First-principles data

Formula & Symmetry & Method & Density ρ [g cm⁻³] & Mean nearest-neighbour (NN) spacing [Å] & a-axis lattice constant [Å] & Mean bond length between the Li site and its 4 nearest neighbours [Å] \\
\hline
In1 Ir4 Li1 O8 & F-43m & DFT-PBE & 9.655 & 2.094 & 8.882 & 2.164 \\